Relaxed structures from a DFT study of these cases:
- tricarbonyl(trimethylenemethane)ruthenium adsorbed on bare TiC(100)
- the reaction Ru(tmm)(CO)3 → Ru(tmm)(CO)2* + CO* (Ru(tmm)(CO)3 = tricarbonyl(trimethylenemethane)ruthenium) on bare TiC(100)
- the reaction Ru(tmm)(CO)3 → C7H5O3Ru* + H* (by C-H scission; Ru(tmm)(CO)3 = tricarbonyl(trimethylenemethane)ruthenium) on bare TiC(100)

They can include metastable forms and reference structures, such as a clean host or a free molecule. Learned potentials proposed many of the starting structures, and made any amorphous part.

A slab (C59H6O3RuTi52), relaxed in r2SCAN+rVV10 with the first 52 atoms held:
121
Lattice="11.0156 0 0 0 11.0156 0 0 0 27.5" pbc="T T F"
C 0 0 6
Ti 2.118 0.424 6
C 4.237 0.847 6
Ti 6.355 1.271 6
C 8.474 1.695 6
Ti 10.592 2.118 6
C 1.695 2.542 6
Ti 3.813 2.966 6
C 5.932 3.389 6
Ti 8.05 3.813 6
C 10.168 4.237 6
Ti 1.271 4.66 6
C 3.389 5.084 6
Ti 5.508 5.508 6
C 7.626 5.932 6
Ti 9.745 6.355 6
C 0.847 6.779 6
Ti 2.966 7.203 6
C 5.084 7.626 6
Ti 7.203 8.05 6
C 9.321 8.474 6
Ti 0.424 8.897 6
C 2.542 9.321 6
Ti 4.66 9.745 6
C 6.779 10.168 6
Ti 8.897 10.592 6
Ti 0 0 8.16
C 2.118 0.424 8.16
Ti 4.237 0.847 8.16
C 6.355 1.271 8.16
Ti 8.474 1.695 8.16
C 10.592 2.118 8.16
Ti 1.695 2.542 8.16
C 3.813 2.966 8.16
Ti 5.932 3.389 8.16
C 8.05 3.813 8.16
Ti 10.168 4.237 8.16
C 1.271 4.66 8.16
Ti 3.389 5.084 8.16
C 5.508 5.508 8.16
Ti 7.626 5.932 8.16
C 9.745 6.355 8.16
Ti 0.847 6.779 8.16
C 2.966 7.203 8.16
Ti 5.084 7.626 8.16
C 7.203 8.05 8.16
Ti 9.321 8.474 8.16
C 0.424 8.897 8.16
Ti 2.542 9.321 8.16
C 4.66 9.745 8.16
Ti 6.779 10.168 8.16
C 8.897 10.592 8.16
Ti 2.126 0.43 10.274
C 4.231 0.847 10.313
Ti 6.355 1.265 10.288
C 8.478 1.685 10.34
Ti 10.598 2.119 10.293
C 1.697 2.546 10.316
Ti 3.812 2.982 10.305
C 5.93 3.401 10.345
Ti 8.051 3.819 10.284
C 10.181 4.239 10.316
Ti 1.276 4.659 10.283
C 3.405 5.089 10.348
Ti 5.5 5.513 10.259
C 7.616 5.923 10.327
Ti 9.765 6.345 10.273
C 0.848 6.777 10.315
Ti 2.964 7.191 10.303
C 5.083 7.614 10.339
Ti 7.191 8.033 10.323
Ti 0.424 8.899 10.292
C 2.538 9.326 10.31
Ti 4.641 9.755 10.272
Ti 8.897 10.588 10.266
C 11.006 11.014 10.337
C 9.312 8.479 10.358
C 6.786 10.167 10.358
Ti 0.094 0.022 12.388
Ti 4.213 0.862 12.379
Ti 8.477 1.784 12.385
Ti 1.697 2.536 12.385
Ti 5.941 3.306 12.397
Ti 10.203 4.224 12.388
Ti 7.75 5.899 12.389
Ti 0.859 6.787 12.383
Ti 5.009 7.726 12.41
Ti 9.365 8.382 12.407
Ti 2.519 9.325 12.372
Ti 6.674 10.169 12.399
C 2.109 0.431 12.495
C 6.34 1.287 12.509
C 10.609 2.133 12.493
C 3.811 2.949 12.488
C 8.078 3.792 12.49
C 1.28 4.664 12.511
Ti 3.279 5.06 12.492
C 9.769 6.35 12.479
C 2.934 7.239 12.485
C 0.43 8.89 12.5
C 4.645 9.767 12.473
C 7.175 8.024 12.618
C 8.89 10.585 12.711
C 5.581 5.527 12.864
C 9.011 10.696 14.01
C 4.961 5.513 14.091
Ru 6.502 6.881 14.566
O 3.932 5.143 14.652
C 7.997 5.79 14.998
H 4.811 9.221 14.982
O 9.124 10.803 15.179
C 4.82 8.195 15.325
H 3.857 7.696 15.354
O 8.807 5.219 15.587
H 7.152 9.401 15.669
C 7.097 8.398 16.072
C 5.81 7.819 16.291
H 4.906 5.889 16.69
C 5.832 6.449 16.663
H 7.933 8.094 16.69
H 6.639 6.091 17.29

A slab (C59H6O3RuTi52), relaxed in r2SCAN+rVV10 with the first 52 atoms held:
121
Lattice="11.0156 0 0 0 11.0156 0 0 0 27.5" pbc="T T F"
C 0 0 6
Ti 2.118 0.424 6
C 4.237 0.847 6
Ti 6.355 1.271 6
C 8.473 1.695 6
Ti 10.592 2.118 6
C 1.695 2.542 6
Ti 3.813 2.966 6
C 5.931 3.389 6
Ti 8.05 3.813 6
C 10.168 4.237 6
Ti 1.271 4.66 6
C 3.389 5.084 6
Ti 5.508 5.508 6
C 7.626 5.931 6
Ti 9.745 6.355 6
C 0.847 6.779 6
Ti 2.966 7.203 6
C 5.084 7.626 6
Ti 7.203 8.05 6
C 9.321 8.473 6
Ti 0.424 8.897 6
C 2.542 9.321 6
Ti 4.66 9.745 6
C 6.779 10.168 6
Ti 8.897 10.592 6
Ti 0 0 8.16
C 2.118 0.424 8.16
Ti 4.237 0.847 8.16
C 6.355 1.271 8.16
Ti 8.473 1.695 8.16
C 10.592 2.118 8.16
Ti 1.695 2.542 8.16
C 3.813 2.966 8.16
Ti 5.931 3.389 8.16
C 8.05 3.813 8.16
Ti 10.168 4.237 8.16
C 1.271 4.66 8.16
Ti 3.389 5.084 8.16
C 5.508 5.508 8.16
Ti 7.626 5.931 8.16
C 9.745 6.355 8.16
Ti 0.847 6.779 8.16
C 2.966 7.203 8.16
Ti 5.084 7.626 8.16
C 7.203 8.05 8.16
Ti 9.321 8.473 8.16
C 0.424 8.897 8.16
Ti 2.542 9.321 8.16
C 4.66 9.745 8.16
Ti 6.779 10.168 8.16
C 8.897 10.592 8.16
C 0.003 0.008 10.312
Ti 2.117 0.427 10.283
C 4.235 0.849 10.31
Ti 6.352 1.275 10.283
C 8.472 1.699 10.316
Ti 10.598 2.112 10.279
C 1.698 2.537 10.303
Ti 3.812 2.96 10.281
C 5.932 3.384 10.313
Ti 8.049 3.808 10.293
C 10.169 4.239 10.33
Ti 1.278 4.667 10.298
C 3.391 5.084 10.312
Ti 5.509 5.511 10.304
Ti 9.744 6.37 10.348
C 0.854 6.78 10.33
Ti 2.95 7.198 10.285
Ti 7.206 8.059 10.255
Ti 0.437 8.891 10.307
C 2.533 9.317 10.315
Ti 4.669 9.744 10.312
C 6.779 10.156 10.337
Ti 8.887 10.595 10.306
C 7.621 5.952 10.37
C 5.098 7.628 10.35
C 9.305 8.473 10.366
Ti 0.018 0.023 12.386
Ti 4.209 0.855 12.382
Ti 8.483 1.706 12.387
Ti 1.703 2.543 12.381
Ti 5.912 3.367 12.381
Ti 10.198 4.168 12.374
Ti 3.391 5.052 12.381
Ti 4.995 7.608 12.411
Ti 2.543 9.346 12.389
C 2.123 0.429 12.489
C 6.351 1.283 12.496
C 10.6 2.123 12.49
C 3.816 2.959 12.487
C 8.04 3.805 12.501
C 1.307 4.62 12.459
C 5.491 5.485 12.492
Ti 7.569 5.826 12.474
C 9.769 6.308 12.51
Ti 0.931 6.763 12.523
C 2.982 7.195 12.519
Ti 9.394 8.59 12.454
C 0.425 8.938 12.492
C 4.616 9.753 12.463
Ti 6.737 10.303 12.477
C 8.919 10.629 12.49
C 7.194 8.02 12.983
C 9.999 6.641 13.883
C 7.077 8.762 14.161
O 0.138 6.456 14.425
O 6.641 9.841 14.57
H 6.459 5.244 15.036
Ru 8.411 7.451 14.951
H 8.144 4.559 15.29
C 7.472 5.402 15.393
C 9.455 8.942 15.44
O 10.126 9.77 15.868
H 5.782 7.317 16.199
C 7.656 6.282 16.511
C 6.788 7.396 16.596
H 9.766 5.763 16.681
C 9.026 6.537 16.844
H 6.959 8.161 17.341
H 9.252 7.256 17.621
